DFT results

| Formula | Space group | Case | Functional | Remark | ΔEf [eV] |
|---|---|---|---|---|---|
| Ir3Ni5Si8 | Cm, #8 | V_Ni⁰ center (next to 2 Ir, 2 Ni and 6 Si), 32-atom cell, from the pure elements | TM | doubtful: it includes the strain energy of another functional's geometry | 2.5 |
| ordered Ga0.5Al0.5As0.5Sb0.5 | P-4m2, #115 | V_Al⁰ center (next to 4 As), 32-atom cell, from the pure elements | LDA | doubtful: it includes the strain energy of another functional's geometry | 3.6 |
| As5Te7I | P1, #1 | V_As⁰ center (site 4 of 5), 26-atom cell, from the pure elements | MACE-MPA-0 (machine-learned potential) | doubtful: it includes the strain energy of another functional's geometry | 1.0 |
| Mg5AgZn2 | Fmmm, #69 | V_Ag⁰ center, 32-atom cell, from the pure elements | HSE | doubtful: it includes the strain energy of another functional's geometry | 1.1 |
| RuRhAl12 | Amm2 | neutral Al vacancy (next to 9 Al, 1 Rh and 1 Ru), 28-atom cell, from the pure elements | vdW-DF-C09 | doubtful: it includes the strain energy of another functional's geometry | 0.6 |
| HfCoNiSi3 | R3m | neutral Co interstitial, 24-atom cell, from the pure elements | GGA-PBEsol | - | -1.0 |
| Zr3Ni4Si2 | P31m, #157 | V_Ni⁰ center (12-fold site), 27-atom cell, from the pure elements | r²SCAN | - | 2.4 |
| Ir2CuAl4 | R-3m, #166 | V_Cu⁰ center, 49-atom cell, from the pure elements | GGA-PBEsol | - | 0.7 |
| La3RhIn3Si2 | P31m, #157 | V_Si⁰ center, 27-atom cell, from the pure elements | r2SCAN+SOC | - | 1.5 |
| PdAgCu4Sn2 | Pm | neutral Pd-on-Ag antisite, 32-atom cell, from the pure elements | GGA-PBEsol | - | -0.9 |
| LiSrBi | Pnma, #62 | Bi_i⁰ center, 24-atom cell, from the pure elements | r²SCAN | - | 2.7 |
| RbMnP | P4/nmm, #129 | V_P⁰ center, 24-atom cell, from the pure elements | r²SCAN | doubtful: it includes the strain energy of another functional's geometry | 3.0 |
| GaTaO4 | I4_1md, #109 | Ta_Ga⁰ center, 48-atom cell, from the pure elements | GGA-PBEsol | - | -1.5 |
| Hg2Zn2OF6 | Fd-3m, #227 | V_F⁰ center, 44-atom cell, from the pure elements | r2SCAN+D4 | - | 3.7 |
| CaRhCoP2 | I-4m2, #119 | Co_Rh⁰ center, 25-atom cell, from the pure elements | HSE | doubtful: it includes the strain energy of another functional's geometry | 1.0 |
| LiCNS | Pnma, #62 | C_S⁰ center, 32-atom cell, from the pure elements | r²SCAN | - | 4.4 |